Calculated properties

gaseous antimony trihydride (SbH3), Sb atom (bonded to 3 H), free molecule | r2SCAN ΔSCF on r2SCAN+rVV10 geometries (remark: its lab check passed, but lacked some of these elements; its calibration, in a metal, may not carry over) | E_B(Sb 3d5/2) (E_vac = 0, calibrated to one experimental line) 535.54 eV
gaseous triethylantimony (SbEt3), Sb atom (bonded to 3 C), free molecule | RPBE ΔSCF on r2SCAN+rVV10 geometries (remark: its lab check passed, but lacked some of these elements; its calibration, in a metal, may not carry over) | E_B(Sb 3d5/2) (E_vac = 0, calibrated to one experimental line) 533.90 eV
bare Cu(111), Sb atom (bonded to 3 C, and to 3 Cu of the surface) of intact adsorbed SbMe3, coverage 1.14 per nm² | PBEsol ΔSCF on r2SCAN+rVV10 geometries (remark: its lab check passed, but had no case like this; its calibration, in a metal, may not carry over) | Sb 3d5/2 binding energy (referenced to the Fermi level, calibrated to one measured line) 529.02 eV